{"formula": "MoSi2", "sg": "I4/mmm, #139", "case": "vacancy-assisted indium migration, occupying the Si lattice site, associated with a missing Si atom", "xc": "optB86b-vdW on r²SCAN geometries", "remark": "not checked against measurements; activation energies built on it missed their lab check", "activation energy for migration within the (001) plane [eV]": 0.77, "upper limit on the migration energy for diffusion in all three dimensions [eV]": 1.52, "E_saddle,max (solute hops) − E_min (solute–vacancy pair) [eV]": 0.38}
{"formula": "V2N", "sg": "P-31m", "case": "Bi migration by the vacancy mechanism, on V's site, paired with a vacancy of V", "xc": "r2SCAN", "remark": "not checked against measurements; activation energies built on it missed their lab check", "activation energy for migration within the (001) plane [eV]": 3.72, "upper limit on the migration energy for diffusion in all three dimensions [eV]": 3.99, "E_saddle,max (solute hops) − E_min (solute–vacancy pair) [eV]": 3.10}
{"formula": "Ta", "sg": "Im-3m", "case": "Sc migration by the vacancy mechanism, on Ta's site, paired with a vacancy of Ta", "xc": "r2SCAN", "remark": "not checked against measurements", "activation energy for migration in three dimensions [eV]": 0.82, "E_saddle,max (solute hops) − E_min (solute–vacancy pair) [eV]": 0.42, "solute–vacancy binding energy (positive = attractive) [eV]": 0.57}
{"formula": "TiSi2", "sg": "Cmcm", "case": "Sb migration by the vacancy mechanism, on Si's site, paired with a vacancy of Si, axes a < c < b", "xc": "r2SCAN", "remark": "not checked against measurements; activation energies built on it missed their lab check", "activation energy for migration within the (010) plane [eV]": 1.27, "upper limit on the migration energy for diffusion in all three dimensions [eV]": 2.70, "E_saddle,max (solute hops) − E_min (solute–vacancy pair) [eV]": 0.89}
{"formula": "MoC", "sg": "P-6m2, #187", "case": "migration of the gold interstitial", "xc": "optB86b-vdW on r²SCAN geometries", "remark": "not checked against measurements", "activation energy for migration within the (001) plane [eV]": 2.42, "upper limit on the migration energy for diffusion in all three dimensions [eV]": 3.62, "solution energy at the highest saddle point, relative to bulk Au [eV]": 13.59, "E_int − E_min, with E_int for the true interstitial and E_min for the lowest-energy form, on a host site [eV]": 1.92, "migration barrier for purely interstitial diffusion, without occupying a host lattice site [eV]": 4.09}
{"formula": "TaB2", "sg": "P6/mmm, #191", "case": "vacancy-assisted germanium migration, occupying the Ta lattice site, associated with a missing Ta atom", "xc": "r2SCAN", "remark": "not checked against measurements; the ideal crystal is unstable in this method; activation energies built on it missed their lab check", "activation energy for migration within the (001) plane [eV]": 4.51, "upper limit on the migration energy for diffusion in all three dimensions [eV]": 7.99, "E_saddle,max (solute hops) − E_min (solute–vacancy pair) [eV]": 0.74}
{"formula": "diffusion of the interstitial H along the coincidence interface of Si-terminated NiSi2(111) with Ta-terminated WC-type TaN(0001)", "case": "lattices matched 7:12 by surface cells, in-plane rotation 10.9°, TaN lattice strained to fit by -1% and -1%", "xc": "r2SCAN", "remark": "this method missed its lab check; an idealized interface", "migration activation energy Ea,m parallel to [-101] [eV]": 1.16, "migration activation energy Ea,m parallel to [1-21] [eV]": 1.16, "excess migration barrier over bulk for the easiest direction [eV]": 0.89, "migration barrier in the easiest direction minus the bulk's, plus the segregation energy [eV]": -1.06}
{"formula": "NbC", "sg": "Fm-3m, #225", "case": "vacancy-assisted manganese migration, occupying the Nb lattice site, associated with a missing Nb atom", "xc": "RPBE on r²SCAN geometries", "remark": "not checked against measurements; the ideal crystal is unstable in this method; activation energies built on it missed their lab check", "activation energy for migration in three dimensions [eV]": 4.19, "E_saddle,max (solute hops) − E_min (solute–vacancy pair) [eV]": 2.06}
{"formula": "monoclinic ZrO2", "sg": "P21/c", "case": "Co migration by the interstitial mechanism, path: the lowest for long-range travel along one line, charge +2", "xc": "HSE06", "remark": "a change of spin could lower the barrier; not checked against measurements", "migration barrier [eV]": 3.21}
{"formula": "Al", "sg": "Fm-3m, #225", "case": "vacancy-assisted lanthanum migration, occupying the Al lattice site, associated with a missing Al atom", "xc": "r2SCAN", "remark": "not checked against measurements", "activation energy for migration in three dimensions [eV]": 0.82, "E_saddle,max (solute hops) − E_min (solute–vacancy pair) [eV]": 0.06, "solute–vacancy binding energy (positive = attractive) [eV]": 0.72}
{"formula": "Ni2Si", "sg": "Pnma", "case": "Cr migration by the interstitial mechanism, axes b < a < c", "xc": "PBEsol on r²SCAN geometries", "remark": "not checked against measurements", "energy barrier for migration parallel to [010] [eV]": 1.14, "activation energy for migration in three dimensions [eV]": 1.31, "solution energy at the highest saddle point, relative to bulk Cr [eV]": 5.12}
{"formula": "Ta4N5", "sg": "I4/m, #87", "case": "migration of the lanthanum interstitial", "xc": "RPBE on r²SCAN geometries", "remark": "not checked against measurements; a lower path may be missing", "energy barrier for migration parallel to [001] [eV]": 4.98, "upper limit on the migration energy for diffusion in all three dimensions [eV]": 5.02, "solution energy at the highest saddle point, relative to bulk La [eV]": 7.61}
{"formula": "WN", "sg": "Pm-3m, #221", "case": "migration of the indium interstitial", "xc": "PBEsol on r²SCAN geometries", "remark": "not checked against measurements", "activation energy for migration in three dimensions [eV]": 5.69, "solution energy at the highest saddle point, relative to bulk In [eV]": 9.82}
{"formula": "Ru2Al3", "sg": "I4/mmm", "case": "Nb migration by the vacancy mechanism, starting from Nb on Ru's site and a vacancy of Ru, whose lowest pair has Nb moved to Al's site", "xc": "RPBE on r²SCAN geometries", "remark": "not checked against measurements; an upper bound; activation energies built on it missed their lab check", "activation energy for migration within the (001) plane [eV]": 2.92, "upper limit on the migration energy for diffusion in all three dimensions [eV]": 7.81, "E_saddle,max (solute hops) − E_min (solute–vacancy pair) [eV]": 1.87}
{"formula": "diffusion of the interstitial H along the coincidence interface of C54 TiSi2(001) with Ti-terminated TiN(111)", "case": "7:19 commensurate surface cells, twist angle 4.2°, in-plane strains of -3.1% and -3.6% in TiN, axes chosen so that a < b < c", "xc": "r2SCAN", "remark": "this method missed its lab check; an idealized interface; the host has moments that may be an artifact; not relaxed in its magnetic state; the interface was relaxed in a higher electronic state", "migration activation energy Ea,m parallel to [110] [eV]": 1.25, "Em in the plane, perpendicular to [110] [eV]": 1.25, "excess migration barrier over bulk for the easiest direction [eV]": 0.86, "migration barrier in the easiest direction minus the bulk's, plus the segregation energy [eV]": -0.24}
{"formula": "Ni3Si", "sg": "Pm-3m, #221", "case": "migration of the tin interstitial", "xc": "r2SCAN", "remark": "not checked against measurements; a lower, disordered structure isn't counted", "activation energy for migration in three dimensions [eV]": 1.89, "solution energy at the highest saddle point, relative to bulk Sn [eV]": 7.17}
{"formula": "TiN", "sg": "Fm-3m, #225", "case": "vacancy-assisted potassium migration, occupying the Ti lattice site, associated with a missing Ti atom", "xc": "PBEsol on r²SCAN geometries", "remark": "not checked against measurements; activation energies built on it missed their lab check", "activation energy for migration in three dimensions [eV]": 3.72, "E_saddle,max (solute hops) − E_min (solute–vacancy pair) [eV]": 2.16}
{"formula": "TaN", "sg": "P-62m, #189", "case": "migration of the tungsten interstitial", "xc": "r2SCAN", "remark": "not checked against measurements", "activation energy for migration within the (001) plane [eV]": 2.19, "activation energy for migration in three dimensions [eV]": 2.55}
{"formula": "zinc-blende GaP", "case": "migration of the helium interstitial, path: the lowest for long-range travel, charge 0", "xc": "HSE06", "remark": "not checked against measurements", "migration barrier [eV]": 0.74, "migration volume (positive if pressure raises the barrier) [Å^3]": 2.4, "dE_m/dε for in-plane biaxial strain, (001) plane (ε > 0 in tension) [meV/%]": -15, "min. dE_m/dε over orientations (uniaxial stress ∥ [110], tensile ε > 0) [meV/%]": -26, "maximum strain derivative of the migration barrier over orientations, uniaxial stress along [110] (tensile strain positive) [meV/%]": 12}
{"formula": "diffusion of the pair of substitutional Ti and a vacancy on Si sites along the (114)[1-10] symmetric tilt grain boundary in C11b WSi2", "xc": "r2SCAN", "remark": "not checked against measurements", "migration activation energy Ea,m parallel to [1-10] [eV]": 2.42, "migration activation energy Ea,m parallel to [22-1] [eV]": 4.46, "excess migration barrier over bulk for the easiest direction [eV]": 1.17, "migration barrier in the easiest direction minus the bulk's, plus the segregation energy [eV]": -1.74}
{"formula": "diffusion of the pair of substitutional Cu and a vacancy on Al sites along the Σ3 (112)[1-10] symmetric tilt grain boundary in CsCl-type IrAl", "xc": "r2SCAN", "remark": "not checked against measurements", "migration activation energy Ea,m parallel to [1-10] [eV]": 2.55, "migration activation energy Ea,m parallel to [11-1] [eV]": 3.30, "excess migration barrier over bulk for the easiest direction [eV]": -0.07, "migration barrier in the easiest direction minus the bulk's, plus the segregation energy [eV]": 0.46}
{"formula": "NiSi2", "sg": "Fm-3m, #225", "case": "vacancy-assisted gold migration, occupying the Si lattice site, associated with a missing Si atom", "xc": "optB86b-vdW on r²SCAN geometries", "remark": "not checked against measurements; activation energies built on it missed their lab check", "activation energy for migration in three dimensions [eV]": 1.19, "E_saddle,max (solute hops) − E_min (solute–vacancy pair) [eV]": 1.19}
{"formula": "HfC", "sg": "Fm-3m, #225", "case": "vacancy-assisted palladium migration, occupying the Hf lattice site, associated with a missing Hf atom", "xc": "RPBE on r²SCAN geometries", "remark": "not checked against measurements; a lower path may be missing; activation energies built on it missed their lab check", "activation energy for migration in three dimensions [eV]": 5.42, "E_saddle,max (solute hops) − E_min (solute–vacancy pair) [eV]": 3.70}
{"formula": "Mo", "sg": "Im-3m", "case": "Ir migration by the vacancy mechanism, on Mo's site, paired with a vacancy of Mo", "xc": "PBEsol on r²SCAN geometries", "remark": "not checked against measurements", "activation energy for migration in three dimensions [eV]": 1.14, "E_saddle,max (solute hops) − E_min (solute–vacancy pair) [eV]": 0.99, "solute–vacancy binding energy (positive = attractive) [eV]": 0.53}